First-principles data

With r2SCAN meta-GGA, we obtain for Ru [Fm-3m] (in tension along [211], other stresses relaxed) a volume change at 1% tensile strain of 0.5 %, a volume change at 2.5% tensile strain of 1.3 % and a volume change at 5% tensile strain of 2.7 %.
With r2SCAN meta-GGA, we obtain for an ordered alloy with Zr substituting for 1 of 16 Mo atoms in Mo [Im-3m] (neutral Mo15Zr cell of symmetry Pm-3m, in tension along [100], other stresses relaxed) a volume change at 12.5% tensile strain of 5.3 %, a volume change at 15% tensile strain of 5.8 % and a volume change at 17.5% tensile strain of 6.1 %.
With r2SCAN meta-GGA, we obtain for ruthenium oxide (RuO2) [P4_2/mnm] (rutile-type structure, in tension along [100], other stresses relaxed) (remark: run without spin, though a magnetic state lies lower at the highest stress) a volume change at 1% tensile strain of 0.1 %, a volume change at 2.5% tensile strain of 0.2 %, a volume change at 5% tensile strain of 0.3 %, a volume change at 7.5% tensile strain of 0.4 %, a volume change at 10% tensile strain of 0.6 % and a volume change at 12.5% tensile strain of 0.8 %.
With r2SCAN meta-GGA, we obtain for nickel silicide (Ni2Si) [Pnma] (Co2Si-type structure, axes b < a < c, in shear on (010) along [100], other stresses relaxed) a shear-induced dilatation at 1.4% shear strain of 0.0 %, a shear-induced dilatation at 3.5% shear strain of 0.0 %, a shear-induced dilatation at 7% shear strain of 0.1 %, a shear-induced dilatation at 10.5% shear strain of 0.3 %, a shear-induced dilatation at 11.4% shear strain of 0.3 % and a shear-induced dilatation at 12.2% shear strain of 0.4 %.
With r2SCAN meta-GGA, we obtain for gallium antimonide (GaSb) [F-43m] (in shear on (110) along [1-10], other stresses relaxed) a shear-induced dilatation at 21% shear strain of -0.8 %, a shear-induced dilatation at 24.5% shear strain of -1.3 %, a shear-induced dilatation at 28% shear strain of -1.9 %, a shear-induced dilatation at 31.5% shear strain of -2.6 %, a shear-induced dilatation at 35% shear strain of -3.5 % and a shear-induced dilatation at 38.5% shear strain of -4.5 %.
With r2SCAN meta-GGA, we obtain for palladium silicide (Pd2Si) [P-62m] (Fe2P-type structure, in tension along [0001], other stresses relaxed) (remark: past the first instability in r2SCAN) a volume change at 12.5% tensile strain of 3.7 %, a volume change at 15% tensile strain of 4.7 %, a volume change at 17.5% tensile strain of 5.8 %, a volume change at 20% tensile strain of 7.0 %, a volume change at 22.5% tensile strain of 8.3 % and a volume change at 25% tensile strain of 9.6 %.
With r2SCAN meta-GGA, we obtain for tantalum silicide (TaSi2) [P6_222] (C40 structure, in shear on (11-20) along [0001], other stresses relaxed) a shear-induced dilatation at 1.4% shear strain of 0.0 %, a shear-induced dilatation at 3.5% shear strain of 0.0 %, a shear-induced dilatation at 7% shear strain of 0.2 %, a shear-induced dilatation at 10.5% shear strain of 0.4 %, a shear-induced dilatation at 14% shear strain of 0.8 % and a shear-induced dilatation at 17.5% shear strain of 1.3 %.
With r2SCAN meta-GGA, we obtain for an ordered alloy with B substituting for 1 of 4 Al atoms in aluminum nitride (AlN) [P6_3mc] (wurtzite structure, neutral Al3BN4 cell of symmetry Cm, B fills whole (0001) planes, in shear on (10-10) along [-12-10], other stresses relaxed) (remark: the cell distorts with no load, and only one orientation of that was followed; B has broken a bond, so the cell is no longer wurtzite) a shear-induced dilatation at 21% shear strain of -1.6 %, a shear-induced dilatation at 22.8% shear strain of -2.0 % and a shear-induced dilatation at 24.5% shear strain of -2.5 %.
With r2SCAN meta-GGA, we obtain for FeAl intermetallic [Pm-3m] (in shear on (112) along [-1-11], other stresses relaxed) (remark: a lower, probably false magnetic state was set aside; run without spin, though a magnetic state lies lower at the highest stress; past the first instability in r2SCAN) a shear-induced dilatation at 10.5% shear strain of 0.4 %, a shear-induced dilatation at 14% shear strain of 0.7 %, a shear-induced dilatation at 17.5% shear strain of 1.1 %, a shear-induced dilatation at 21% shear strain of 1.5 %, a shear-induced dilatation at 24.5% shear strain of 1.9 % and a shear-induced dilatation at 25.6% shear strain of 2.1 %.
Calculations on NiAl3 intermetallic [Pnma] (cementite-type structure, axes c < a < b, in tension along [010], other stresses relaxed) with r2SCAN meta-GGA yield a volume change at 1% tensile strain of 0.4 %, a volume change at 2.5% tensile strain of 1.2 %, a volume change at 5% tensile strain of 2.4 %, a volume change at 7.5% tensile strain of 3.3 % and a volume change at 10% tensile strain of 4.0 %.
Calculations on Co [Fm-3m] (in shear on (111) along [11-2], other stresses relaxed) with GGA-PBEsol yield a shear-induced dilatation at 1.4% shear strain of 0.0 %, a shear-induced dilatation at 3.5% shear strain of 0.1 % and a shear-induced dilatation at 7% shear strain of 0.2 %.
With GGA-PBEsol, we obtain for Ni3Al intermetallic [Pm-3m] (L12 structure, in shear on (111) along [1-10], other stresses relaxed) a shear-induced dilatation at 17.5% shear strain of 0.3 %, a shear-induced dilatation at 19.2% shear strain of 0.4 % and a shear-induced dilatation at 21% shear strain of 0.4 %.